Computed values

* tetragonal Mn3 Ta1 Zr2 (P4/mmm), on the lattice of Ti2TaMn3: r²SCAN (remark: doubtful: the cells may be in different spin or electronic states, so their differences needn't come from the stated change) net spin moment 0.19 μB/atom
* hexagonal B4 Co3 Ir3 Sc2 (P6/mmm), +2.25% shear strain between [1-100] and [0001]: GGA-PBEsol net spin moment 0.00 μB/atom
* Sc2Co3In (P63/mmc): GGA-PBEsol net spin moment 0.34 μB/atom
* trigonal Cu1 Ge1 O5 Sc2 (P3m1): r²SCAN+rVV10 net spin moment 0.11 μB/atom